DFT results

an extra W atom in borosilicate glass with four B to 15 Si, charge 0, mean over cells' lowest sites by DD-PBE0 on r2SCAN geometries (remark: not checked against measurements; the glass is a bond-switching model) -> solution energy (atomic W reference) -1.40 eV
MoN (Pnma, #62), Re(i) defect by optB86b-vdW on r2SCAN geometries (remark: not checked against measurements; the perfect host can distort, which makes this less sure) -> solution energy of Re relative to bulk Re 7.97 eV
isolated Ir atom dissolved in bond-switching-generated amorphous SiO2 of standard density, total charge +3, EF halfway between the band edges, sample mean over cells with the metal at each cell's lowest-energy site by DFT (r2SCAN) (remark: not checked against measurements; the glass is a bond-switching model) -> solution energy referenced to bulk Ir 11.89 eV, solution energy (atomic Ir reference) 4.79 eV
IrO2 (P42/mnm), Pt on Ir's site by RPBE on r2SCAN geometries (remark: not checked against measurements) -> solution energy of Pt relative to bulk Pt and bulk Ir 1.07 eV
TiSi (Pnma, #62), bromine trapped by the titanium vacancy, Br (4 Si, 4 Ti neighbours), host Si moved off lattice sites, vacancy formation included, Br vs. Br2 gas, Ti vs. elemental Ti by RPBE on rescaled r2SCAN geometries (remark: not checked against measurements) -> solution energy without ZPE correction 5.20 eV, zero-point-corrected dissolution energy (zero-point term from r²SCAN) 5.22 eV
interstitial In in amorphous TiO2, total charge +3, EF halfway between the band edges, sample mean over cells with the metal at each cell's lowest-energy site by HSE06 on r2SCAN geometries (remark: not checked against measurements; a learned potential made the glass) -> solution energy (atomic In reference) -5.72 eV
NiSi2 (Fm-3m), interstitial Pd by RPBE on r2SCAN geometries (remark: not checked against measurements; it pushes an atom of Ni off its site) -> solution energy of Pd relative to bulk Pd 1.36 eV
WC (P-6m2, #187), P(i) defect, minimum-energy configuration, P uptake from P2 gas by RPBE on rescaled r2SCAN geometries (remark: not checked against measurements; the small cell strains the interstitial, raising its energy) -> solution energy without ZPE correction 5.10 eV, zero-point-corrected dissolution energy (zero-point term from r²SCAN) 5.17 eV
TaN (P-62m, #189), Si(N) defect by optB86b-vdW on r2SCAN geometries (remark: not checked against measurements; may not be converged with the cell's size) -> heat of solution of silicon (references: bulk Si, N2) 6.43 eV
Mo2C (Pbcn, #60), Re(Mo) defect by PBEsol on r2SCAN geometries (remark: not checked against measurements) -> solution energy of Re relative to bulk Re and bulk Mo 0.55 eV
ScAl (Pm-3m, #221), sulfur trapped by the scandium vacancy, S coordinated by 7 Sc and 3 Al, one Al displaced from its site onto the Sc sublattice, vacancy formation energy included, S from H2S with H2 as by-product, removed Sc referenced to elemental Sc by r2SCAN+rVV10 on rescaled r2SCAN geometries (remark: not checked against measurements) -> solution energy without ZPE correction 0.34 eV, zero-point-corrected dissolution energy (zero-point term from r²SCAN) 0.24 eV
IrSi (Pnma), Co on Ir's site by PBEsol on r2SCAN geometries (remark: not checked against measurements) -> solution energy of Co relative to bulk Co and bulk Ir 0.32 eV
NbAl3 (I4/mmm), In on Nb's site by PBEsol on r2SCAN geometries (remark: not checked against measurements) -> solution energy of In relative to bulk In and bulk Nb 3.93 eV
ZrC (Fm-3m), Re on Zr's site by RPBE on r2SCAN geometries (remark: not checked against measurements) -> solution energy of Re relative to bulk Re and bulk Zr 2.96 eV
NiSi (Pnma, #62), Be(Si) defect, Δμi ≤ 0 and vacancy E_f ≥ 0 as the only bounds on the rich limits, no limits from other compounds by optB86b-vdW on r2SCAN geometries (remark: not checked against measurements) -> solution energy of Be under Ni-rich conditions, relative to bulk Be -0.58 eV, solution energy of Be under Si-rich conditions, relative to bulk Be 0.40 eV
interstitial La in amorphous TiN, seeded in the largest open-volume sites and relaxed, site-averaged by PBEsol on r2SCAN geometries (remark: not checked against measurements; a learned potential made the glass; an estimate, as the glass settled further at some sites) -> solution energy referenced to bulk La 0.13 eV